{"formula": "RbLuPo2", "sg": "R-3m", "xc": "r2SCAN+rVV10", "6p orbital population per Po atom (occupied states)": 4.8, "VBM-referenced center of mass of the occupied Po 6p partial DOS [eV]": -1.94}
{"formula": "NbP4S10Cl5", "sg": "P-1, no. 2", "xc": "r2SCAN+rVV10", "4d orbital population per Nb atom (occupied states)": 3.5, "3p orbital population per P atom (occupied states)": 2.8, "3p orbital population per S atom (occupied states)": 4.4, "VBM-referenced center of mass of the occupied S 3p partial DOS [eV]": -2.50, "3p orbital population per Cl atom (occupied states)": 5.3, "VBM-referenced center of mass of the occupied Cl 3p partial DOS [eV]": -3.01}
{"formula": "PrCu3Ru4O12", "sg": "Im-3, no. 204", "xc": "r2SCAN+U", "2p orbital population per O atom (occupied states)": 4.9, "oxygen 2p band centre (filled states only, Fermi level at zero) [eV]": -4.89}
{"formula": "W2RhPt2", "sg": "C2/m", "xc": "r²SCAN", "5d orbital population per W atom (occupied states)": 4.9, "tungsten 5d band centre (filled states only, Fermi level at zero) [eV]": -3.12, "4d orbital population per Rh atom (occupied states)": 8.2, "rhodium 4d band centre (filled states only, Fermi level at zero) [eV]": -3.04, "5d orbital population per Pt atom (occupied states)": 8.8, "platinum 5d band centre (filled states only, Fermi level at zero) [eV]": -4.30}
{"formula": "La6BiS4", "sg": "Cmcm, no. 63", "xc": "r2SCAN+rVV10", "6p orbital population per Bi atom (occupied states)": 3.6, "bismuth 6p band centre (filled states only, Fermi level at zero) [eV]": -2.56, "3p orbital population per S atom (occupied states)": 4.4, "sulfur 3p band centre (filled states only, Fermi level at zero) [eV]": -4.63}
{"formula": "LiSrSeCl", "sg": "R-3m, no. 166", "xc": "r2SCAN+rVV10", "4p orbital population per Se atom (occupied states)": 5.4, "VBM-referenced center of mass of the occupied Se 4p partial DOS [eV]": -0.92, "3p orbital population per Cl atom (occupied states)": 5.8, "VBM-referenced center of mass of the occupied Cl 3p partial DOS [eV]": -2.86}
{"formula": "Ca2Zn3InGa4", "sg": "P-4m2, no. 115", "xc": "r²SCAN", "4s orbital population per Ga atom (occupied states)": 1.4, "gallium 4s band centre (filled states only, Fermi level at zero) [eV]": -6.33, "4p orbital population per Ga atom (occupied states)": 2.9, "gallium 4p band centre (filled states only, Fermi level at zero) [eV]": -2.75}
{"formula": "Cs3KNp2Te6", "sg": "C2/m, no. 12", "xc": "r2SCAN+rVV10", "5p orbital population per Cs atom (occupied states)": 6.0, "VBM-referenced center of mass of the occupied Cs 5p partial DOS [eV]": -8.37, "3p orbital population per K atom (occupied states)": 6.0, "VBM-referenced center of mass of the occupied K 3p partial DOS [eV]": -13.02, "6d orbital population per Np atom (occupied states)": 2.3, "5f orbital population per Np atom (occupied states)": 4.0}
{"formula": "Cs2CuMnS4", "sg": "Fddd, no. 70", "xc": "r2SCAN+rVV10", "3p orbital population per S atom (occupied states)": 4.8, "VBM-referenced center of mass of the occupied S 3p partial DOS [eV]": -2.85}
{"formula": "La3Au2N", "sg": "C2/c", "xc": "r²SCAN", "2p orbital population per N atom (occupied states)": 3.8, "nitrogen 2p band centre (filled states only, Fermi level at zero) [eV]": -3.14}
{"formula": "Y4Ag3Au", "sg": "P4/mmm, no. 123", "xc": "r²SCAN", "4d orbital population per Y atom (occupied states)": 2.1, "yttrium 4d band centre (filled states only, Fermi level at zero) [eV]": -2.08, "4d orbital population per Ag atom (occupied states)": 9.7, "silver 4d band centre (filled states only, Fermi level at zero) [eV]": -5.22, "5d orbital population per Au atom (occupied states)": 9.6, "gold 5d band centre (filled states only, Fermi level at zero) [eV]": -5.07}
{"formula": "Li2UHf2Se6", "sg": "C2/m", "xc": "r²SCAN", "6d orbital population per U atom (occupied states)": 2.3, "5f orbital population per U atom (occupied states)": 3.1, "uranium 5f band centre (filled states only, Fermi level at zero) [eV]": -0.98, "5d orbital population per Hf atom (occupied states)": 2.7, "4p orbital population per Se atom (occupied states)": 4.6, "selenium 4p band centre (filled states only, Fermi level at zero) [eV]": -4.06}